| crystal | space group | theory | ΔE$_{mix}$ vs. C2/m TaNO and C2/m NbNO [meV per atom] |
|---|---|---|---|
| NbTa$_{3}$N$_{4}$O$_{4}$ | Cm | GGA-PBE | 4.374 |